Simulation summary

1. Pt₂Mo (No. 139): WC mean density of states in a window of roughly ±0.4 eV centred on EF 0.719 states/eV per atom
2. Mg₂SrP₂ (No. 139): PET-MAD-S 1.6 (machine-learned potential) volume 23 Å^3/atom
3. Co2AgAl (P4/mmm): LDA mean density of states in a window of roughly ±0.4 eV centred on EF 1.171 states/eV per atom, spin polarization near EF -65.55 %, largest atomic spin magnetic moment 0.985 μB, magnetocrystalline anisotropy energy (positive for an easy axis) -0.114 meV/atom, MCA energy density (+ easy axis, − easy plane) -1.499 MJ/m³, orbital magnetic moment μL of the most magnetic species 0.066 μB
4. Ga₂CoIr₂FeMn₂ (No. 115): r²SCAN volume 13 Å^3/atom
5. ZrHfMg (No. 11), 2:2 superlattice: r²SCAN formation energy 0.0 eV atom⁻¹
6. Sc6Ru4FeCo (P4/mmm), 2 + 2 superlattice: HSE06 mean density of states in a window of roughly ±0.4 eV centred on EF 0.357 states/eV per atom, spin polarization near EF -8.24 %, largest atomic spin magnetic moment 2.962 μB
7. Ni₂YSi₂ (No. 129): PBEsol formation energy -0.9 eV atom⁻¹
8. In₂Ni₂Co₂CdMg (No. 115), 1:1 superlattice: PBEsol volume 14 Å^3/atom
9. Rb2CuAuC4 (P4/mmm), 1 + 1 superlattice: PBEsol elastic stiffness coefficient c33 360.0 GPa, elastic stiffness coefficient c44 1.33 GPa, optical transition energy (median) 4.399 eV, Poisson's ratio (Voigt–Reuss–Hill average) 0.295
10. V2Cu2AlIn (P4/nmm), 2 + 2 superlattice: PET-OMat-S (machine-learned potential) bulk modulus K 126 GPa
11. GaHf₂C (No. 166): r²SCAN mean density of states in a window of roughly ±0.4 eV centred on EF 0.267 states/eV per atom
12. BSe (boron monoselenide), free-standing 2D crystal, 180°-twisted bilayer with Se in the hollow position: rVV10 electron affinity 3.3 eV
13. GaZnTi (No. 194): r2SCAN+D3(BJ)-ATM formation energy -0.4 eV atom⁻¹
14. Ca₂PN₃ (No. 36): r²SCAN volume 14 Å^3/atom
15. SnHgSr₂ (No. 123): PET-MAD-S 1.6 (machine-learned potential) bulk modulus K 40 GPa
16. AgTi₂Zr₂ (No. 67), 2:2 superlattice: HSE06 computed band gap 0.0 eV
17. RuFeP₂ (No. 44): PBEsol formation energy -0.4 eV atom⁻¹
18. RuNiSrSiGe (No. 44), 3:3 superlattice: SevenNet-0 (machine-learned potential) volume 19 Å^3/atom
19. MgAsP (C222), 2 + 2 superlattice: MACE-MPA-0 (machine-learned potential) formation energy -0.3 eV atom⁻¹
20. W₃Mo₃Ge₂ (No. 148), 2:2 superlattice: PET-MAD-S 1.6 (machine-learned potential) bulk modulus K 218 GPa
21. AlWNbTa (No. 99), 1:1 superlattice: MS2 computed band gap 0.0 eV
22. PtCs₂H₂ (No. 139): vdW-DF2 formation energy -0.5 eV atom⁻¹
23. PbAt₂, free-standing 2D crystal: SCAN+rVV10 formation energy -0.7 eV atom⁻¹
24. AgAuSnO2 (C2/c): WC (remark: doubtful) reciprocal of the direction-averaged inverse hole effective mass 0.467 mₑ